Formula  Symmetry  Functional  Result
InPrO3 perovskite(100) surface  -  r2SCAN meta-GGA  γ_surf 1.3 J/m^2
Sc2Pt2O7  Fd-3m  HSE06 hybrid DFT  theoretical energy band gap 3.6 eV
FeLaCaSbO6  P21  r2SCAN+U  volume 13 Å³/atom
PdMoZr2  Fm-3m  r2SCAN meta-GGA  modulus of rigidity 64 GPa; Young's modulus of elasticity 170 GPa